Calculated properties

compound; theory; net atoms-in-molecules (AIM) charge of the adsorbate [e]; adsorption-induced work function change at a coverage of one adsorbate per 0.93 nm² [eV]; maximum harmonic vibrational wavenumber of the adsorbate [cm^-1]
CH3C(C)CHC(CH3)CHO adsorbed on Ru(10-11); rev-vdW-DF2; -1.28; -0.88; 3008